Simulation summary

GGA-PBEsol gives Mg3Cu2Zn2P4 in P-3m1 an energy of formation of -0.40 eV per atom.
HSE06+D3 gives CH5NO2 in Pc (at 1 GPa) a calculated band gap of 6.45 eV.
GGA-PBEsol gives Cu2TlAlSe4 in Ama2 an energy relative to the I-42m order of 29.01 meV/atom.
r2SCAN meta-GGA predicts that HgBeS2 in R3m has a calculated smallest direct gap of 1.204 eV.
PET-OMat-S (machine-learned potential) gives Cu4SnSiS6 in Cm a volume of 19.1 Å³ per atom.
r2SCAN meta-GGA predicts that Ti2FeAuCo2Al2 in P-4m2 (+1.5% biaxial strain in the (001) plane) has a net moment of 0.18 μB per atom.
HSE06 hybrid DFT predicts that SnSb2O6 in C2/c has a calculated smallest direct gap of 0.329 eV.
HSE06 hybrid DFT predicts that MgNbRh2 in Fm-3m has a volume of 15.1 Å³ per atom.